| crystal | space group | system | method | WF [eV] |
|---|---|---|---|---|
| Sc2Ta3Ge4 | P2_1/c | (100) surface plane | r²SCAN | 4.80 |
| Ti4Rh3 | I4/mmm | (110) surface plane | r²SCAN | 4.15 |
| Y7Pt3 | P6_3mc | (10-10) surface plane | r²SCAN | 2.92 |
| NbRuP | Pnma | (112) surface plane | r²SCAN | 4.43 |
| Ca4Ga2N | I41/amd | (103) surface | r²SCAN | 2.43 |
| SrNi2As2 | I4/mmm | (001) surface plane, spin polarisation off | r²SCAN+rVV10 | 2.06 |
| Hf3TaRu4 | P4/mmm | (118) surface | r²SCAN | 3.67 |
| ZrSnSe4 | P2/m | (001) surface plane | r²SCAN+rVV10 | 6.16 |
| ScNiZn | Cmcm | (130) surface plane, spin polarisation off | r²SCAN | 3.75 |
| La3Si2O | C2/c | (111) surface | r²SCAN+rVV10 | 2.54 |
| Ba6Pt2Zn | P-31m | (10-11) surface plane | r²SCAN | 2.35 |
| Sc2Hf2N3 | C2/m | (31-1) surface | r²SCAN | 2.78 |